gas-phase reaction GeH3(NEtMe) → GeH4 + MeN=CHMe by ωB97M(2)//PBE0-D3(BJ) (remark: not checked against measurements) -> one-step activation enthalpy at 298 K 314.4 kJ/mol
gas-phase reaction GaHI2 → GaHI + I by PBE0-D3(BJ) (remark: not checked against measurements) -> BDE_298 289.7 kJ/mol, reaction entropy at 298 K and 1 bar 134 J/(mol K)
amorphous InGaZnO_x (In/Ga/Zn molar ratio 1/3/2), O atom (bonded to 1 In, 1 Ga and 1 Zn; to 1 In, 1 Ga and 2 Zn without the defect; 1.61 Å from the defect) at interstitial H (charge +1; as a hydroxyl; nearest metals Zn at 2.2 Å, Zn at 2.4 Å, Ga at 2.4 Å, Zn at 2.5 Å and Zn at 2.5 Å) by LAK on r2SCAN geometries (remark: such values missed their lab check; a learned potential made the glass; the sign means little, as η is near 1) -> ¹⁷O C_Q 3.64 MHz
the transition state of the gas-phase reaction Al(CH3CH(CH3)O)(CH3)2 + Si(NH2)(OSiH3)3 → Al(CH3)2(NH2) + Si(OSiH3)3(OCH(CH3)2), singlet path, step 1 of 2; second reactant: a molecular model of an amino group on oxide; surface modeled: silicon oxynitride by ωB97X-D3(BJ) -> aluminum–oxygen distance for the bond that the reaction cleaves 1.78 Å, MBO of the Al–O bond that breaks in the reaction 0.76, silicon–nitrogen distance for the bond that the reaction cleaves 1.79 Å, MBO of the Si–N bond that breaks in the reaction 1.01, Al–N distance (bond formed in the reaction) 2.01 Å, Mayer bond order of the Al–N bond formed in the reaction 0.57
first transition state in the aqueous cleavage of the Si-Cl bond of Si(SiH3)3-Cl (a cluster model of silicon after a halogen's etch) by acid hydrolysis with H3O⁺, 3 further explicit waters, etchant at 1 mol/L, associative path; at this point: Si-O forms by ωB97M-V/SMD//B3LYP-D4 -> Wiberg bond order (WBO) of the silicon–chlorine bond to the leaving group 0.65, IAO partial charge of the central Si 0.25 e, q_IAO(leaving Cl) -0.48 e, Wiberg bond index of the forming Si–O bond 0.15
As-substituted 2H-WSe2 (P63/mmc, 6.25% of the Se sublattice, 2.0×10²¹ dopants/cm³), layered crystal in bulk form, neutral dopant superlattice, r2SCAN+rVV10 cell parameters of the undoped host, SOC excluded by r2SCAN on r2SCAN+rVV10 geometries (remark: the same calculation in HSE06 missed its lab check) -> optical effective mass along c of the undoped host in the rigid-band approximation at the same hole concentration 1.45 m_e, optical mass for E ⊥ c in the rigid-band model of the undoped crystal at matched hole density 0.760 m_e
EtOH adsorbed on hydroxylated α-Al2O3(0001), with 15.3 bridging OH per nm², molecular adsorption, coverage 0.73 nm⁻² by r2SCAN+rVV10 -> distortion energy of the surface on adsorption 0.08 eV, deformation energy of the adsorbate 0.04 eV, interaction energy (E_int) of the distorted fragments, adsorbate and surface -0.90 eV, nonlocal vdW term of the adsorption energy -0.20 eV
rutile phase of TiO2, C2/m phase, (111) film under 50% of the coherent epitaxial strain for RhO2 by DFT-LDA (remark: not checked against measurements; its symmetry isn't settled) -> strain energy relative to the unstrained cell 7.8 meV per formula unit, average in-plane stress σ_avg (> 0 for tension) -2.6 GPa, in-plane film strain due to the basal lattice mismatch (positive if tensile) -1.35 %, εin-plane imposed through lattice constant c (tensile strain positive) 2.43 %